{"formula": "CrLiS2", "sg": "C2/m, monoclinic", "case": "biaxially strained by -0.8% in the (001) plane", "xc": "r2SCAN meta-GGA", "net magnetic moment μ [μB per atom]": 0.00}
{"formula": "Mo3VRb2O12", "sg": "C2, monoclinic", "xc": "r2SCAN meta-GGA", "net magnetic moment μ [μB per atom]": 0.06}
{"formula": "Mn9Ag2O19", "sg": "C2/m, monoclinic", "xc": "PBE+U", "net magnetic moment μ [μB per atom]": 0.95}
{"formula": "Fe2RuBiO6", "sg": "R3, rhombohedral", "case": "pressure: 5 GPa", "xc": "SCAN", "remark": "not the ground state", "net magnetic moment μ [μB per atom]": 0.70}
{"formula": "CrNb2P", "sg": "C2, monoclinic", "xc": "GGA-PBE", "net magnetic moment μ [μB per atom]": 0.00}
{"formula": "FePtNi4", "sg": "P3m1", "case": "+0.5% biaxial strain in the (0001) plane", "xc": "GGA-PBEsol", "net magnetic moment μ [μB per atom]": 0.89}
{"formula": "ReTi3S8", "sg": "P-6m2, hexagonal", "case": "in the Mo3ReS8 lattice", "xc": "WC", "net magnetic moment μ [μB per atom]": 0.00}
{"formula": "Hf13Cr6Fe7", "sg": "R-3m", "xc": "GGA-PBE", "net magnetic moment μ [μB per atom]": 0.28}